Simulation summary

With PBE, we obtain for hexagonal LaB₂ in No. 191 (+3% biaxial strain in (112̄0), no Poisson relaxation) (remark: doubtful) a ΔE vs. the undeformed cell of 17.27 meV/atom.